Within r²SCAN, N diffusion along the Σ3(112)[1-10] symmetric tilt GB in bcc Mo (remark: this method missed its lab check) is found to have a segregation energy from its most stable site in bulk Mo (negative if bound) of -1.46 eV.
Within HSE06 on r2SCAN geometries, InP (F-43m) with Si on 3.12% of the P sites (6.1×10²⁰ cm⁻³) (periodic array of neutral dopants, at the undoped r2SCAN+rVV10 lattice, no spin-orbit coupling) (remark: not checked against measurements) is found to have a dopant scattering potential for holes (rms matrix element times cell volume, between states 0.53 Å⁻¹ apart and 0.23 eV from the band edge) of 120 eV Å³.
Within r2SCAN+rVV10, a Xe atom (no bond to the surface) of reacted XeF2 (split into Xe (with no bond to the surface), F (on P) and F (on In)) on bare InP(110) surface (coverage = 0.68/nm2) (remark: other products may be lower) is found to have a height above the adsorbate-free surface's top heavy atom of 2.2 Å.
a dangling bond of O3≡Si• type near the SiO2/Si0.5Ge0.5(001) interface (Si0.5Ge0.5 strained to Si) (3.6 Å into the amorphous SiO2 from interface 2, total charge 0, reaction: Si• + H2O → Si-OH + H) was studied in HSE06 (remark: one path at one site in one model; an end point may not be fully relaxed; more than one step, with one saddle converged; not checked against measurements), where its energy of the transition state relative to the neutral dangling bond alone and H2O in the gas equals 0.34 eV.
Within HISS, a silicon vacancy (V_Si) in the vicinity of the Si(110)-SiO2 interface (6.7 Å into the Si from interface 1, at a site bonded to 4 Si) (remark: one site in one model; the same calculation in HSE06 missed its lab check) is found to have a transition level above valence band of Si (+1/0) of 0.52 eV and a transition level above valence band of Si (0/-1) of 0.80 eV.
the aqueous conversion of [WO(C4H4O6)(OH)2(H2O)] (distorted octahedral, singlet, ligand bound by 1 alcohol O and 1 carboxyl O, protonated at alcohol O and carboxyl O) to [WO(C4H4O6)(OH)2] (octahedral, singlet, ligand bound by 1 alcohol O, 1 alcohol OH and 1 carboxyl O, protonated at carboxyl O and coordinated alcohol O) (balanced by liquid water; ligand, in any protonation state: L-tartrate) was studied in LC-ωPBE-D3(BJ)/SMD//B3LYP-D4 with no outer waters (remark: not checked against measurements), where its standard Gibbs energy change at 25 °C equals 5.2 kJ/mol.
imidazole adsorbed on Si0.5Ge0.5(100)-(2×1), with one H on each dimer atom (coverage 0.82 per nm², intact) was studied in r2SCAN+rVV10 (remark: one random arrangement of the alloy), where its deformation energy of the surface equals 0.01 eV, its deformation energy of the adsorbate equals 0.00 eV, its interaction energy of the deformed adsorbate and surface equals -0.34 eV and its nonlocal dispersion term of the adsorption energy equals -0.20 eV.
a 3-atom Pd cluster on W(110) (lowest heaped or upright form) was studied in r2SCAN+rVV10, where its shortest Pd-Pd distance within the cluster equals 2.55 Å, its shortest distance to a surface W atom equals 2.53 Å, its net Bader charge on the cluster equals -1.14 e, its net Hirshfeld spin moment on the cluster equals 0.0 μB and its adhesion energy against the free cluster frozen in this shape (positive if bound) equals 8.59 eV.